{"formula": "a-InGaZnO4 with 6.9 surface OH sites per nm²", "case": "band of the Si-H stretch of SiH2 bonded to two O (the lower in wavenumber of 2 such; one mode per cell) at the reacting site after the step O-H* + O-SiH3* → (O)2SiH2* + H2 (earlier: SiH3(NiPr2) binds at O-H and loses NiPr2 as HNiPr2), 1.2 nm² cell", "xc": "rev-vdW-DF2", "remark": "one small patch, and a learned potential made the glass; the product may have lower forms", "mean bond length ⟨r⟩ of the stretching bonds [Å]": 1.510}
{"formula": "pristine Mo(110) slab", "case": "band of the antisymmetric C-H stretch of CH2 bonded to C and three Mo (one mode per cell) at the reacting site before the step Et* → CH2=CH2* + H* (earlier: Et is adsorbed alone), 1.1 nm² cell", "xc": "r²SCAN+rVV10", "mean bond length ⟨r⟩ of the stretching bonds [Å]": 1.126, "Cartesian harmonic force constant k coupling the two atoms along their bond [eV/Å²]": 22.2}
{"formula": "uncovered MgO(100)", "case": "band of the symmetric C-H stretch of CH3 bonded to Mg and Si (one mode per cell) at the reacting site after the step SiMe3(NMe2) → SiMe3* + NMe2*, 1.4 nm² cell", "xc": "r²SCAN+rVV10", "remark": "the product may have lower forms", "mean bond length ⟨r⟩ of the stretching bonds [Å]": 1.096, "Cartesian harmonic force constant k coupling the two atoms along their bond [eV/Å²]": 29.7}
{"formula": "alpha-cristobalite SiO2 (101) surface carrying 4.9 × 10¹⁴ single silanols/cm²", "case": "band of the O-H stretch of weakly hydrogen-bonded OH bonded to Si (2 modes per cell) at the reacting site before the step O-HfCl3* + HCOOH → O-HfCl2(O2CH)* + HCl (earlier: HfCl4 binds at O-H and loses Cl as HCl), 1.6 nm² cell", "xc": "PBEsol", "mean bond length ⟨r⟩ of the stretching bonds [Å]": 0.978}